Calculated properties

At the r²SCAN+rVV10 level, the reaction O-WF5* + AlMe3 → O-WMeF4* + AlMe2F (ligand swap with a co-reactant; following O-H* + WF6 → O-WF5* + HF; the grafted W is bonded to one O of the surface) on low-cristobalite SiO$_2$(101) with 4.9 single silanol groups per square nanometre (surface cell area 1.63 nm²) shows a transition-state interatomic distance of the W–C bond made in the reaction of 3.19 Å, a transition-state interatomic distance of the Al–F bond made in the reaction of 1.87 Å, a d(C–Al) at the TS (bond cleaved) of 2.00 Å, a d(W–F) at the TS (bond cleaved) of 2.00 Å and a lower bound on ν$_{imag}$ at the transition state of 70 cm^-1.